transition-state theory on ωB97M-V//r²SCAN+rVV10 run on amorphous Al2O3 with 7.2 OH per nm², reaction Mo(cht)(CO)3 → Mo(cht)(CO)2* + CO (Mo(cht)(CO)3 = tricarbonyl(cycloheptatriene)molybdenum) at a full inhibitor layer of aniline (bound by aniline + OH* → C6H6N* + H2O; 4.5 per nm²), less one molecule per cell,, 1.11 nm² cell, gas at 10 Pa (remark: not checked against measurements; from a constrained structure, not a true saddle; one patch of a glass that a learned potential made; the final products' energy is unknown; the slab has a lower form; with estimated vibrations) finished: log10 of the net rate per site in s⁻¹, ignoring competing reactions (150 °C) = -47.9, log10 of the net rate per site in s⁻¹, ignoring competing reactions (250 °C) = -39.2, log10 of the net rate per site in s⁻¹, ignoring competing reactions (350 °C) = -33.2
transition-state theory on optB88-vdW//r²SCAN+rVV10 run on SiOCH, modeled as methylated amorphous SiO₂ with 2.8 Si-CH₃ and 1.4 OH per nm², reaction O-H* + Ru(dmpd)2 → O-Ru(dmpd)* + Hdmpd (Ru(dmpd)2 = bis(2,4-dimethylpentadienyl)ruthenium) at a full inhibitor layer of acetic acid (bound by AcOH + OH* → C2H3O2* + H2O; 0.7 per nm²), 10 Pa gas pressure, 1.45 nm² cell (remark: not checked against measurements; a higher saddle may lie on the way; from a constrained structure, not a true saddle; one patch of a glass that a learned potential made; the slab may have a lower form; the true top may be higher; with estimated vibrations) finished: log10 of the net rate per site in s⁻¹, ignoring competing reactions (150 °C) = -22.0, log10 of the net rate per site in s⁻¹, ignoring competing reactions (250 °C) = -17.9, log10 of the net rate per site in s⁻¹, ignoring competing reactions (350 °C) = -15.1
transition-state theory on rev-vdW-DF2//r²SCAN+rVV10 run on non-crystalline Si₃N₄ with 4.3 surface NH₂ and 4.3 surface NH per square nanometer, reaction Ru(tmm)(CO)3 → Ru(tmm)(CO)2* + CO (Ru(tmm)(CO)3 = tricarbonyl(trimethylenemethane)ruthenium) at a full inhibitor layer of methanesulfonic acid (bound by MeSO3H + NH2* → CH3SO3* + NH3; 3.4 per nm²), less one molecule per cell,, 10 Pa gas pressure, 1.16 nm² cell (remark: not checked against measurements; an unconfirmed saddle; its edge-sharing tetrahedra may be unusually reactive; one patch of a glass that a learned potential made; the slab has a lower form; with estimated vibrations) finished: log10 of the net rate per site in s⁻¹, ignoring competing reactions (150 °C) = -18.0, log10 of the net rate per site in s⁻¹, ignoring competing reactions (250 °C) = -14.6, log10 of the net rate per site in s⁻¹, ignoring competing reactions (350 °C) = -12.2
transition-state theory on rev-vdW-DF2//r²SCAN+rVV10 run on hydroxylated ZrO₂(1̄11) in the monoclinic phase, with 4.5 bridging OH/nm², reaction MoCl5 → MoCl4* + Cl* at a full inhibitor layer of butylphosphonic acid (bound by BuPO3H2 + OH* → PC4H10O3* + H2O; 4.5 per nm²), less one molecule per cell,, 10 Pa gas pressure, 1.33 nm² cell (remark: not checked against measurements; a product has no bond to the surface, and might desorb; a surface atom is drawn up, over an unknown barrier; an unconfirmed saddle; the reference layer relaxed to a lower form; with estimated vibrations) finished: log10 of the net rate per site in s⁻¹, ignoring competing reactions (250 °C) = -12.5, log10 of the net rate per site in s⁻¹, ignoring competing reactions (400 °C) = -9.8, log10 of the net rate per site in s⁻¹, ignoring competing reactions (550 °C) = -8.1
transition-state theory on r²SCAN+rVV10 run on bare ruthenium(0001), reaction Hf(NMe2)4 → Hf(NMe2)3* + NMe2* (Hf(NMe2)4 = tetrakis(dimethylamido)hafnium) at a full inhibitor layer of trimethylamine (bound by NMe3 → C3H8N* + ½ H2; 3.2 per nm²), less one molecule per cell,, 10 Pa gas pressure, 1.57 nm² cell (remark: not checked against measurements; from a constrained structure, not a true saddle; the inhibitors move aside, over an unknown barrier; the product can fall back, so it assumes a further step that takes 1 s; with estimated vibrations) finished: log10 of the net rate per site in s⁻¹, ignoring competing reactions (150 °C) = -8.4, log10 of the net rate per site in s⁻¹, ignoring competing reactions (250 °C) = -10.6, log10 of the net rate per site in s⁻¹, ignoring competing reactions (350 °C) = -12.1
transition-state theory on HSE06-D3(BJ)//r²SCAN+rVV10 run on Cu2O(100) with 5.6 bridging OH per nm² (a model of copper's native oxide), reaction [C4H9S]* + Ru(tmm)(CO)3 → [C4H9S]Ru(tmm)(CO)2* + CO (Ru(tmm)(CO)3 = tricarbonyl(trimethylenemethane)ruthenium) at a full inhibitor layer of butanethiol (bound by BuSH + OH* → C4H9S* + H2O; 5.6 per nm²), less one molecule per cell,, 1.43 nm² cell, gas at 10 Pa (remark: not checked against measurements; from a constrained structure, not a true saddle; the final products' energy is unknown; with estimated vibrations) finished: log10 of the net rate per site in s⁻¹, ignoring competing reactions (150 °C) = -48.8, log10 of the net rate per site in s⁻¹, ignoring competing reactions (250 °C) = -39.7, log10 of the net rate per site in s⁻¹, ignoring competing reactions (350 °C) = -33.5
transition-state theory on rev-vdW-DF2//r²SCAN+rVV10 run on bare W(110), reaction MoF6 → MoF5* + F* at a full inhibitor layer of acetylacetone (enol) (bound by Hacac → C5H7O2* + ½ H2; 2.7 per nm²), less one molecule per cell,, 1.48 nm² cell, gas at 10 Pa (remark: not checked against measurements; from a constrained structure, not a true saddle; with estimated vibrations) finished: log10 of the net rate per site in s⁻¹, ignoring competing reactions (250 °C) = 4.2, log10 of the net rate per site in s⁻¹, ignoring competing reactions (400 °C) = 4.1, log10 of the net rate per site in s⁻¹, ignoring competing reactions (550 °C) = 4.0
transition-state theory on optB88-vdW//r²SCAN+rVV10 run on amorphous HfO₂ with 6.7 OH/nm², reaction [C6H13S]* + HfCl4 → Cl* + [C6H13S]HfCl3 at a full inhibitor layer of hexanethiol (bound by HexSH + OH* → C6H13S* + H2O; 4.2 per nm²), 10 Pa gas pressure, 1.19 nm² cell (remark: not checked against measurements; from a constrained structure, not a true saddle; in the adsorbed product the ligand only bridges to the surface; one patch of a glass that a learned potential made; other bonds change too; the separated products may be too high; the top may be a constrained point on the way into the layer; with estimated vibrations) finished: log10 of the net rate per site in s⁻¹, ignoring competing reactions (150 °C) = -1.3, log10 of the net rate per site in s⁻¹, ignoring competing reactions (250 °C) = -1.3, log10 of the net rate per site in s⁻¹, ignoring competing reactions (350 °C) = -1.2
transition-state theory on rev-vdW-DF2//r²SCAN+rVV10 run on bare Mo(110), reaction Mo(cht)(CO)3 → Mo(cht)(CO)3* (between the inhibitors; Mo(cht)(CO)3 = tricarbonyl(cycloheptatriene)molybdenum) at a full inhibitor layer of (dimethylamino)trimethylsilane (bound by SiMe3(NMe2) → SiC5H14N* + ½ H2; 2.0 per nm²), 1.54 nm² cell, gas at 10 Pa (remark: not checked against measurements; from a constrained structure, not a true saddle; the inhibitors move aside, over an unknown barrier; the top may be a constrained point on the way into the layer; with estimated vibrations) finished: log10 of the net rate per site in s⁻¹, ignoring competing reactions (150 °C) = -4.3, log10 of the net rate per site in s⁻¹, ignoring competing reactions (250 °C) = -4.3, log10 of the net rate per site in s⁻¹, ignoring competing reactions (350 °C) = -4.2
transition-state theory on optB88-vdW//r²SCAN+rVV10 run on a-WO₃ with 4.1 OH/nm² (W native oxide model), reaction O-H* + HfCp2Cl2 → O-Hf(C5H5)2Cl* + HCl (HfCp2Cl2 = dichlorobis(cyclopentadienyl)hafnium), 10 Pa gas pressure, 1.46 nm² cell (remark: r2SCAN+rVV10 missed its lab check on sticking probabilities; a lower path may exist; a structure isn't fully relaxed; one patch of a glass that a learned potential made) finished: log10 of the net rate per site in s⁻¹, ignoring competing reactions (150 °C) = 4.0, log10 of the net rate per site in s⁻¹, ignoring competing reactions (250 °C) = 3.2, log10 of the net rate per site in s⁻¹, ignoring competing reactions (350 °C) = 2.3, log10 of the net rate per site in s⁻¹, ignoring competing reactions (450 °C) = 1.7
transition-state theory on r²SCAN+rVV10 run on TiN(100) (clean surface), reaction TiCl4 → TiCl3* + Cl* at a full inhibitor layer of acetylacetone (enol) (bound by Hacac → C5H7O2* + ½ H2; 3.4 per nm²), 10 Pa gas pressure, 1.78 nm² cell (remark: not checked against measurements; the adsorbed precursor is ionized, so this holds only at about one per cell; the product can fall back, so it assumes a further step that takes 1 s; with estimated vibrations) finished: log10 of the net rate per site in s⁻¹, ignoring competing reactions (150 °C) = -10.2, log10 of the net rate per site in s⁻¹, ignoring competing reactions (250 °C) = -10.7, log10 of the net rate per site in s⁻¹, ignoring competing reactions (350 °C) = -11.1
transition-state theory on optB88-vdW//r²SCAN+rVV10 run on hydroxylated (0001) face of hexagonal La₂O₃ at an areal OH density of 10.0 nm⁻², reaction SiMe3(NMe2) → SiMe3* + NMe2* (with further changes of bonds; SiMe3(NMe2) = (dimethylamino)trimethylsilane), 10 Pa gas pressure, 1.20 nm² cell (remark: r2SCAN+rVV10 missed its lab check on sticking probabilities; other bonds change too; the slab has a lower form; the surface has many forms, and lower ones may exist; with estimated vibrations) finished: log10 of the net rate per site in s⁻¹, ignoring competing reactions (150 °C) = -7.2, log10 of the net rate per site in s⁻¹, ignoring competing reactions (250 °C) = -6.5, log10 of the net rate per site in s⁻¹, ignoring competing reactions (350 °C) = -6.0, log10 of the net rate per site in s⁻¹, ignoring competing reactions (450 °C) = -5.6
transition-state theory on rev-vdW-DF2//r²SCAN+rVV10 run on bare copper(111), reaction [C6H5N]H* + RuO4 → [C6H5N]ORuO2(OH)* at a full inhibitor layer of aniline (bound by aniline → C6H6N* + ½ H2; 5.4 per nm²), less one molecule per cell,, 10 Pa gas pressure, 1.48 nm² cell (remark: not checked against measurements; the adsorbed precursor is ionized, so this holds only at about one per cell; with estimated vibrations) finished: log10 of the net rate per site in s⁻¹, ignoring competing reactions (150 °C) = -3.6, log10 of the net rate per site in s⁻¹, ignoring competing reactions (250 °C) = -2.7, log10 of the net rate per site in s⁻¹, ignoring competing reactions (350 °C) = -2.2